DFT results

Task: estimate the DFT-HSE06 result for Ge substituting for P in LaPO4 (P6222) (1 in 6).
Answer: total magnetization of the cell 1 Bohr magnetons and largest single-site spin moment (m_max) 0.196 Bohr magnetons

Q: What does DFT-HSE06 give for the (010) Co2IrW surface (Cmcm) (8.9 Å film)?
A: The computed band-gap energy is 0.0 eV.

Task: estimate the DFT-r2SCAN result for a neutral missing copper atom (v_Cu) in Cu2AgCl4 (P-42m) (28-atom cell).
Answer: density of electronic states g(E) within roughly 0.4 eV on either side of the Fermi level 0.661 states/eV per atom, electron spin polarization in an energy window around EF -55.62 %, total magnetization of the cell 4.993 Bohr magnetons and largest single-site spin moment (m_max) 0.458 Bohr magnetons

Q: What does DFT-r2SCAN give for a neutral missing calcium atom (v_Ca) (site 1 of 3) in AlMg4Ca5 (P4/mmm) (40-atom cell)?
A: The density of electronic states g(E) within roughly 0.4 eV on either side of the Fermi level is 0.708 states/eV per atom.

Q: What does DFT-PBEsol give for the (100) surface of TiPt7 (I4/mmm) (3.9 Å film) (remark: doubtful)?
A: The density of electronic states g(E) within roughly 0.2 eV on either side of the Fermi level is 1.277 states/eV per atom.

Task: estimate the r²SCAN+SOC result for the (010) Y6GeTe3Se2 surface (C2/m) (6.2 Å film).
Answer: density of electronic states g(E) within roughly 0.2 eV on either side of the Fermi level 0.467 states/eV per atom

Task: estimate the r²SCAN+rVV10 result for the (010) NiNbZrP surface (P2_1/m) (3.6 Å film).
Answer: WF 3.4 eV

Q: What does PET-OMat-S (machine-learned potential) give for Ag2SiTe3 (Cmc2_1)?
A: The bulk modulus K is 38 GPa.

Task: estimate the DFT-PBEsol result for Mg substituting for Ni in Ni2InO4 (I41/amd) (1 in 8).
Answer: density of electronic states g(E) within roughly 0.4 eV on either side of the Fermi level 0.386 states/eV per atom, electron spin polarization in an energy window around EF 76.81 %, total magnetization of the cell 9.953 Bohr magnetons and largest single-site spin moment (m_max) 1.295 Bohr magnetons

Task: estimate the MS-B86bl result for the (110) AlPt2Ti surface (P4/mmm) (8.0 Å film).
Answer: density of electronic states g(E) within roughly 0.2 eV on either side of the Fermi level 0.752 states/eV per atom

Task: estimate the OFR2 result for a magnesium-on-indium substitution (Mg_In) in InAg5 (R3m) (1 in 4) (remark: doubtful: it includes the strain energy of another functional's geometry).
Answer: energy of substitution -0.6 eV

Q: What does DFT-HSE06 give for the (100) SnCs2Cl3Br surface (I4mm) (5.5 Å film)?
A: The computed Eg (direct) is 3.689 eV.

Task: estimate the DFT-HSE06 result for the (110) NiCoSi surface (Pnma) (4.4 Å film) (remark: doubtful: it includes the strain energy of another functional's geometry).
Answer: E_surf 1.4 J/m^2

Task: estimate the DFT-HSE06 result for the (100) surface of CaAu2Si2 (I4/mmm) (8.6 Å film) (remark: doubtful: it includes the strain energy of another functional's geometry).
Answer: E_surf 1.0 J/m^2

Task: estimate the DFT-r2SCAN result for a neutral missing tungsten atom (v_W) in Cr4WHf (F-43m) (24-atom cell).
Answer: density of electronic states g(E) within roughly 0.4 eV on either side of the Fermi level 0.821 states/eV per atom

Task: estimate the DFT-HSE06 result for neutral scandium on the platinum site (Sc_Pt) (14-fold site) in Pt3Sc2Mg2 (R-3m) (49-atom cell, from the pure elements) (remark: doubtful: it includes the strain energy of another functional's geometry).
Answer: E_form 2.2 eV

Q: What does DFT-HSE06 give for Cs2PbF2Cl2 (I4/mmm)?
A: The unit-cell edge length a is 4.926 angstrom, the unit cell dimension c is 17.68 angstrom, the mass density is 4.504 g/cc, the average distance from each atom to its closest neighbor is 2.868 angstrom and the shortest interatomic distance d_min is 2.463 angstrom.

Task: estimate the PET-OMat-S (machine-learned potential) result for a palladium-on-nickel substitution (Pd_Ni) in NiCo2S4 (nickel cobalt sulphide) (I4_1/amd) (1 in 4).
Answer: energy of substitution 0.5 eV

Q: What does optB88-vdW give for a titanium-on-calcium substitution (Ti_Ca) in Bi2Ca3Sb (P6_3/mcm) (16.7% Ti) (remark: doubtful)?
A: The total magnetization of the cell is 0.500 Bohr magnetons and the largest single-site spin moment (m_max) is 0.433 Bohr magnetons.

Q: What does DFT-PBEsol give for a (100) thin film of Pt7Rh3 (about 14 Å thick ({110} on the underlying cubic axes), with Pd for the outermost Pt)?
A: The WF is 4.8 eV.

Q: What does DFT-r2SCAN give for TaNb2W13 (Amm2)?
A: The average distance between Nb and its 8 nearest neighbours is 2.780 angstrom.

Task: estimate the DFT-PBEsol result for the (11-20) Bi2Ti3HfP2 surface (P3m1) (5.5 Å film) (remark: doubtful).
Answer: density of electronic states g(E) within roughly 0.2 eV on either side of the Fermi level 0.468 states/eV per atom

Q: What does DFT-HSE06 give for the (11-20) SnIn2Au2Pd3 surface (R3m) (8.8 Å film)?
A: The WF is 4.4 eV.

Task: estimate the N12 result for a neutral missing zirconium atom (v_Zr) (site 1 of 2) in Zr3Hf4N7 (C2/m) (42-atom cell, from the pure elements) (remark: doubtful: it includes the strain energy of another functional's geometry).
Answer: E_form 3.1 eV

Task: estimate the rVV10 result for a sheet of Mo2S3Te (P2/m) (3 layers) (remark: doubtful).
Answer: ionisation energy 5.5 eV

Task: estimate the DFT (LDA) result for the (0001) surface of Ta2W5 (R-3m) (6.4 Å film) (remark: doubtful: it includes the strain energy of another functional's geometry).
Answer: E_surf 3.9 J/m^2

Task: estimate the rev-vdW-DF2 result for In2TeS (Cm).
Answer: modulus of rigidity (Hill average) 12.47 GPa, E_VRH 31.98 GPa and Hill-averaged Poisson ratio 0.283

Task: estimate the DFT-PBEsol result for the (101) PbBaCl4 surface (P4/mmm) (16.3 Å film).
Answer: conduction band minimum below the vacuum level 3.8 eV

Q: What does DFT-r2SCAN give for a neutral missing platinum atom (v_Pt) (next to 2 Au, 8 Pt and 2 Sn) in SnAuPt6 (P4/mmm) (32-atom cell)?
A: The density of electronic states g(E) within roughly 0.4 eV on either side of the Fermi level is 0.811 states/eV per atom.

Task: estimate the DFT-r2SCAN result for GaIn4AsSb4 (R3m).
Answer: formation energy per atom -0.2 eV atom⁻¹

Q: What does DFT-r2SCAN give for an aluminum-on-indium substitution (Al_In) (12-fold site) in In5AgY (P4/mmm) (5% Al)?
A: The unit-cell edge length a is 4.799 angstrom, the unit cell dimension c is 7.390 angstrom, the average distance from the impurity site to the 12 nearest atoms is 3.225 angstrom and the volumetric strain based on volume per atom is -1.036 %.

Task: estimate the DFT-HSE06 result for eitelite MgNa2C2O6.
Answer: computed largest Eg near the Fermi energy 6.552 eV and computed E_LUMO − E_HOMO 6.552 eV